Simulation summary

Compound	Space group	Case	Theory	Remark	Result	experiment
cobalt cadmium nitride Co3CdN	#221	(110) face	r2SCAN	-	surface energy γ 1.7 J m-2	-
intermetallic TiRh3Zn2	#164	-	r2SCAN+rVV10	-	theoretical density 10.00 g/cm^3; decomposition energy (negative if stable) 18 meV atom⁻¹; atomisation energy per atom 5.01 eV/atom; DOS at E_F 0.34 per eV per atom	-
Fe6BP	#5	-	r2SCAN	-	largest atom-resolved magnetic moment 2.71 μB; magnetization 1.98 T; absolute spin polarisation at the Fermi level 46 %; lowest energy among non-FM spin configurations, referenced to FM 62 meV per magnetic atom	-
holmium rhodium oxide Ho5Rh2O12	#12	-	r2SCAN	-	theoretical density 8.33 g/cm^3; decomposition energy (negative if stable) 0 meV atom⁻¹	-
niobium iron germanide NbFe6Ge6	#191	double counting: fixed, kelvin: 600	r2SCAN+DMFT at 600 K with a fixed double counting	-	smaller of the magnetic-ion shares of the valence and conduction band edge states in DMFT, taken as 0 when no gap exists or a wide band sets it 0.00 %	-
orthorhombic ZnSiN2	Pna21	(320) surface	r2SCAN+rVV10	may be polar	surface energy γ 2.6 J m-2	-
intermetallic ScTi2Co3 (111) surface	#123	-	r2SCAN	-	surface energy γ 2.3 J m-2	-
intermetallic CaLaPt	#62	-	r2SCAN	-	magnetic moment 0.0 Bohr magnetons per atom	-
BaSr3Sb2O	#107	-	r2SCAN+rVV10	-	magnetic moment 0.0 Bohr magnetons per atom	-
CON2S2	#19	-	r2SCAN+rVV10	-	shear modulus 6 GPa; Young's modulus E 15 GPa	-
CsPt	P63/mmc	-	r2SCAN	-	atomic volume 37 Å³/atom	-
manganese cobalt germanide MnCoGe4	#87	dilute Cu solute	r2SCAN	-	heat of solution of copper on the germanium sublattice 0.02 eV; ΔH_sol(Cu on Ge site) at saturation 0.02 eV; ΔV per Cu-for-Ge substitution -3.1 Å^3	-
Ti2GeC MAX phase	P63/mmc	-	r2SCAN, for its lowest face	-	E_surf 1.83 J m-2; Φ 4.05 eV	-
Sr3Ca4PbCo4(PO4)8	#1	-	r2SCAN+U	-	bulk modulus B 82 GPa	-
Fe7Ge	I4/mmm	(001) surface	RPBE	-	H adsorption energy (RPBE) -0.54 eV; N adsorption energy (RPBE) -1.18 eV; DFT-RPBE ΔΔE_ads(H − N) 0.638 eV	-
bismuth zinc oxide Bi2ZnO5	#61	start: r²SCAN	G0W0@r2SCAN	-	G0W0-corrected r2SCAN minimum direct band gap 1.60 eV; offset of the smallest direct gap above the band gap in G0W0 starting from r2SCAN 0.00 eV	-
hafnium molybdenum nitride Hf3Mo2N3	#139	-	r2SCAN	-	E_f -1.5 eV/atom	-
rhodium triarsenide (100) surface	#204	slab: large	the study of adsorption in HSE06 (starting from r2SCAN's structures)	on one of two sides that nearly tie	HSE06 ΔE_ads(O) 0.92 eV; ΔΔE_ads(C − O) from HSE06 hybrid DFT 2.648 eV	-
copper tantalum sulfide CuTaS3	#62	-	r2SCAN+rVV10	-	E_f -0.9 eV/atom	-
ZnAlSbTe (11-20) surface	#156	-	HSE06, as a correction to r2SCAN+rVV10	-	E_vac − E_VBM (HSE06) 4.99 eV; EA (HSE06, most stable surface) 3.45 eV	-
thallium fluoride	#221	-	r2SCAN+rVV10	-	bulk modulus B 53 GPa	TlF (Pbcm): bulk modulus = 19.1 GPa
intermetallic UNiGa	#189	-	r2SCAN	-	magnetic moment 0.0 Bohr magnetons per atom	saturation moment per atom = 0.433 μB (single crystal, along c)
scandium vanadium oxide ScVO3	#73	gap: HSE06, wavelength: 589, thickness: 500	r2SCAN+U with independent particles and HSE06's gap	-	variation of the optical absorption onset with polarisation 0.17 eV; α at λ = 589 nm 0.00 per μm; maximum theoretical power conversion efficiency (PCE) of a solar absorber layer 500 nm thick 7.2 %; ion-clamped dielectric constant within the independent-particle approximation (IPA) 4.35	-
La2Al2Ge	Cmcm	temperature: 300	Boltzmann equation in r2SCAN+rVV10	-	average phonon broadening relative to mode frequency at 300 K from the BTE with the r2SCAN functional 1.30 %; off-diagonal share of the lattice thermal conductivity at 300 K from r2SCAN Boltzmann transport 2.00 %	-